Simulation summary

gaseous AuBr (name: gold monobromide) was studied in ωB97X-D3(BJ), where its Hirshfeld charge on Au equals 0.27 e and its Hirshfeld charge on Br equals -0.27 e.
Within rev-vdW-DF2//r2SCAN+rVV10, the reaction N-H* + BCl3 → N-BCl2* + HCl (first ligand exchange) on AlN(10-10) surface with one NH<sub>2</sub> bonded to each topmost Al atom and one H to each topmost N atom (in-plane supercell area of 0.93 nm²) (remark: r2SCAN+rVV10 missed its lab check on barriers; a lower path may exist) is found to have an energy barrier relative to the adsorbed reactants of 0.21 eV, a TS energy relative to isolated reactants of -1.36 eV, a reverse barrier (from an intermediate) of 0.20 eV and an overall activation energy (maximum energy increase from any state to any later state, including desorption) of 1.19 eV.
the gas-phase dissociative ionization e⁻ + CoCl → Co + Cl⁺ + 2 e⁻ was studied in PBE0-D3(BJ)//ωB97X-D3(BJ) (remark: not checked against measurements; the double hybrid and the other functionals disagree), where its reaction threshold energy from thermochemistry at 0 K equals 16.85 eV.
the reaction SiH2F* → SiH2* + F* on Mo(110) was studied in rev-vdW-DF2 (remark: this method missed its lab check), where its energy barrier for the surface reaction from the adsorbed initial state equals 0.77 eV.
Within HSE06 hybrid DFT, Au on Ga's site in wurtzite GaN in P63mc (net spin 3 μB at charge +1 and 2 μB at charge 0) is found to have a (+1/0) CTL above the VBM of 0.83 eV and a (+1/0) CTL below the CBM of 2.38 eV.
Within LC-ωPBE-D3(BJ)/SMD//B3LYP-D4, the aqueous cleavage of the Si-N bond of Si(OH)2-NH in the ring Si(OH)2NH(SiH2NH)2 (a cluster model of silicon nitride) by H3PO4 (3 further explicit waters, etchant at 1 mol/L, associative path) (remark: this method missed its lab check; the change with temperature is unreliable; ωB97M-V's Si-N barriers are far below those from measured etch rates) is found to have a log10(k<sub>Eyring</sub>/s⁻¹) per bond at 80 °C with 1 mol/L etchant of 6.9 and a log10(k<sub>Eyring</sub>/s⁻¹) per bond at 160 °C with 1 mol/L etchant of 5.9.
Within transition-state theory on RPBE with r2SCAN+rVV10's prefactor, a lone Cu adatom at a step of Al(100) whose edge runs along a close-packed row (remark: the same calculation in r2SCAN+rVV10 missed its lab check on barriers) is found to have a hop-over (roll-over) step-descent rate per path at 25 °C of 0.0030 s⁻¹, a hop-over (roll-over) step-descent rate per path at 100 °C of 3.4 s⁻¹, a hop-over (roll-over) step-descent rate per path at 250 °C of 10000 s⁻¹ and a hop-over (roll-over) step-descent rate per path at 400 °C of 900000 s⁻¹.
Within B2GP-PLYP-D3(BJ)//ωB97X-D3(BJ), the gas-phase ion-pair formation e⁻ + SiCpF3 → SiF3⁻ + Cp⁺ + e⁻ (remark: not checked against measurements) is found to have a reaction threshold energy from thermochemistry at 0 K of 9.36 eV.
Within r2SCAN-D4//ωB97X-D3(BJ), the gas-phase abstraction Ru(EtCp)(dmpd) + CH3 → Ru(cyclo[C(CHCH3)CHCHCHCH])(dmpd) + CH4 (dmpd: 2,4-dimethylpentadienyl) (remark: the same calculation in ωB97M-V missed its lab check on activation energies) is found to have an enthalpy of the doublet transition state relative to the separated reactants at 298 K of 21.9 kJ/mol.
A mercury-for-hafnium substitution in monoclinic hafnia (spin state with total moment 0 μB for defect charge +2 and 1 μB for defect charge +1) was studied in HISS (remark: such values missed their lab check), where its photoluminescence linewidth at 0 K for recombination of a conduction-band electron with the defect in charge state +2 equals 0.55 eV.
The reaction Mo(CO)6 → Mo(CO)5* + CO at a full inhibitor layer of butyltrihydroxysilane (bound by Si(nBu)(OH)3 + OH* → SiC4H11O3* + H2O; 3.6 per nm²), less one molecule per cell, on amorphous Al2O3 with 7.2 OH per nm² (1.11 nm² cell) was studied in optB88-vdW//r2SCAN+rVV10 (remark: not checked against measurements; one patch of a glass that a learned potential made; the slab has a lower form), where its E<sub>TS</sub> relative to the separated reactants equals 1.39 eV, its activation energy from the adsorbed state equals 2.32 eV, its energy of the adsorbed products relative to the separated reactants equals 1.37 eV and its overall reaction energy, separated reactants to separated products equals 0.80 eV.
Within PBE0-D3(BJ)//ωB97X-D3(BJ), the gas-phase dissociative electron attachment e⁻ + GeMeF → GeF + CH3⁻ (remark: not checked against measurements) is found to have a reaction threshold energy from thermochemistry at 0 K of 2.80 eV.
Within r2SCAN+rVV10, the reaction SiH4(g) → SiH3* + H* (dissociative adsorption) at the two atoms of one dimer (bare Ge and bare Ge) on otherwise H-covered Si(001)-2×1 (2.36 nm² cell) is found to have a R(Si-Ge) in the transition-state geometry, new bond of 2.80 Å, a R(H-Ge) in the transition-state geometry, new bond of 1.67 Å, a transition-state interatomic distance of the Si–H bond broken in the reaction of 1.75 Å and a lower bound on the size of the imaginary frequency along the reaction coordinate at the TS of 236 cm-1.
Within DD-PBE0 on HSE06 geometries, an oxygen divacancy (V<sub>O</sub>–V<sub>O</sub>) in bixbyite yttria (charge +1, spin 1/2, about C2 symmetry, nucleus: Y with 5 O at 2.21 to 2.29 Å, 4.15 Å from the atom with the most spin, mean of 2 alike) is found to have a N↑ − N↓ in the atom's Voronoi cell of 0.080 electrons.
the reaction RuCp(CO)2* → RuCp(CO)* + CO* on Ru(10-11) was studied in harmonic transition-state theory on r2SCAN+rVV10//rev-vdW-DF2 (remark: the same calculation in rev-vdW-DF2 missed its lab check on barriers), where its log₁₀ of the forward rate constant k<sub>f</sub> (s⁻¹) at 200 °C equals 11.7, its log₁₀ of the forward rate constant k<sub>f</sub> (s⁻¹) at 300 °C equals 12.0, its log₁₀ of the forward rate constant k<sub>f</sub> (s⁻¹) at 400 °C equals 12.2 and its common logarithm of the rate constant of the back reaction in s⁻¹ per site, at 300 °C and unit coverages equals 7.8.
The reaction O-GaMe2* + H → O-GaMe(CH2)* + H2 (hydrogen abstraction by a radical; following O-H* + GaMe3 → O-GaMe2* + CH4; the grafted Ga is bonded to one O and one OH of the surface) on α-cristobalite SiO<sub>2</sub>(101) surface with 4.9 single silanol groups/nm² (in-plane supercell area of 1.63 nm²) was studied in r2SCAN+rVV10 (remark: no other adsorption site was searched), where its vibrational zero-point contribution to the adsorption energy ΔE<sub>ads</sub> in the pre-reaction complex equals 0.01 eV.
The reaction N-H* + Si2H6 → N-SiH2(SiH3)* + H2 on amorphous Si2N2O with 1.7 NH2, 3.4 OH and 3.4 NH per nm² (1.18 nm² cell) was studied in rev-vdW-DF2//r2SCAN+rVV10 (remark: r2SCAN+rVV10 missed its lab check on barriers; its edge-sharing tetrahedra may be unusually reactive; one patch of a glass that a learned potential made; the slab has a lower form), where its activation energy from the adsorbed state equals 1.48 eV and its E<sub>TS</sub> relative to the separated reactants equals 1.06 eV.
Within PBEsol (partly with r2SCAN force constants) + T-matrix and Boltzmann transport, a molybdenum-for-indium substitution in c-indium(III) oxide (In site with C2 symmetry, charge state +3, free-carrier scattering neglected, defect concentration 1 × 10²⁰ cm⁻³) (remark: the same calculation in r2SCAN missed its lab check on dopants that give free carriers) is found to have an average inverse relaxation time for phonon-defect scattering at 0.5 THz (mass term only) of 0.00046 ns⁻¹, an average inverse relaxation time for phonon-defect scattering at 1 THz (mass term only) of 0.0074 ns⁻¹, an average inverse relaxation time for phonon-defect scattering at 1.5 THz (mass term only) of 0.039 ns⁻¹, an average inverse relaxation time for phonon-defect scattering at 2 THz (mass term only) of 0.14 ns⁻¹, an average inverse relaxation time for phonon-defect scattering at 3 THz (mass term only) of 0.98 ns⁻¹ and an average inverse relaxation time for phonon-defect scattering at 4 THz (mass term only) of 3.3 ns⁻¹.
4H-SiC (P63mc) with a substitutional N concentration of 3.0×10²¹/cm³ (6.25% of Si lattice sites) (charge-neutral periodic doping, quasicubic site bonded to 4 carbon atoms, cell fixed to the undoped r2SCAN lattice, dopant site symmetry m, no spin-orbit interaction) was studied in r2SCAN meta-GGA (remark: not checked against measurements; another form is close in energy, and other methods may prefer it; the valence band edge is ill-defined), where its calculated mean energy of the majority-spin N p level in the gap (above the valence band edge) equals 0.77 eV, its calculated bottom of the majority-spin N p level in the gap (above the valence band edge) equals 0.47 eV, its calculated top of the majority-spin N p level in the gap (above the valence band edge) equals 1.04 eV, its fractional occupation of the in-gap N p level in the majority spin channel equals 100 % and its share on N of the majority-spin N p level in the gap equals 32 %.
Within LC-ωPBE-D3(BJ)/SMD//B3LYP-D4, Si–O bond cleavage in Si(OH)<sub>3</sub>-OSi(OSiH<sub>3</sub>)<sub>3</sub> (a cluster model of SiO<sub>2</sub>) by HF in aqueous solution (3 extra explicit H2O, [etchant] = 1 M, associative pathway) (remark: this method missed its lab check) is found to have a Gibbs free energy of the reactant complex relative to the separated reactants at 25 °C of 22.3 kJ/mol, a ΔG<sub>TS1</sub> vs. isolated reactants (Si–F bond making plus 3 H transfers, T = 25 °C) of 63.4 kJ/mol, a relative Gibbs energy of intermediate 1 (adduct, 25 °C, separated reactants = 0) of 14.3 kJ/mol, a free energy of intermediate 2 (an adduct) with respect to the isolated reactants at 25 °C of 31.2 kJ/mol, a Gibbs free energy change from the isolated reactants to the third transition state (coupled Si-O cleavage and H transfer) at 25 °C of 44.1 kJ/mol and a free energy of the product complex with respect to the isolated reactants at 25 °C of 20.4 kJ/mol.
Within HSE06 on r2SCAN+rVV10 geometries, polar orthorhombic (Pca21) HfO2 with Ta on 12.5% of the cation sites and compensating vacancies on 3.12% of the cation sites (stress-free, one quasi-random Hf27Ta4O64 cell, uniform polarization reversal with oxygen crossing the cation planes, through Pbcm) is found to have a calculated band gap (at the transition state) of 5.31 eV.
Within r2SCAN-D4//ωB97X-D3(BJ), the gas-phase dissociative electron attachment e⁻ + SeH(SMe) → Se(SMe) + H⁻ (remark: not checked against measurements) is found to have a reaction threshold energy from thermochemistry at 0 K of 1.95 eV.
Within RPBE//r2SCAN+rVV10, the reaction Si2H5* + H* → SiH2* + SiH4(g) (elimination from an adsorbed fragment; the group's SiH3 leaves with the other site's H) at two neighbouring atoms of a step's edge (Si-Si2H5 and Si-H) on otherwise H-terminated Si(001)-(2×1) with nonrebonded SB steps (A = 4.73 nm² per surface cell) (remark: not checked against measurements) is found to have a ΔE to the non-interacting products (reaction energy) of 0.70 eV and an energy of reaction to the adsorbed products (desorption not included) of 2.31 eV.
Within r2SCAN meta-GGA, an H atom (neighbours Ga at 1.66 Å (which has 3 O), Zn at 1.75 Å (3 O); nearest O at 2.65 and 2.68 Å) at an O vacancy holding one H (charge 0; as H on metal; the missing O was bonded to 1 In, 1 Ga and 2 Zn; nearest metals Ga at 1.9 Å, Zn at 2.0 Å, In at 2.2 Å, Zn at 2.7 Å and Ga at 3.5 Å) in low-density a-InGaZnO<sub>4</sub> model with ρ = 5.53 g·cm⁻³ (remark: not checked against measurements; a learned potential made the glass; it may ionize in a larger cell; this form is never the stable one in HSE06) is found to have an A<sub>iso</sub>(¹H) of 33.4 MHz, a ¹H hyperfine interaction along the principal axis of weakest coupling of 28.4 MHz, an A<sub>mid</sub>(¹H) (hyperfine principal value of intermediate magnitude) of 29.3 MHz and a ¹H A-tensor principal value (largest by absolute value) of 42.3 MHz.